First-principles data

Q: What does MACE-MPA-0 (machine-learned potential) give for LaYAl2O6 (space group R32, rhombohedral) (-3% biaxial strain in the (10-10) plane, other dimensions held) (remark: doubtful: the cells may differ in a second way, such as a distortion that only some of them made, so their differences needn't come from the stated change)?
A: The strain-induced change in total energy is 29.98 meV per atom.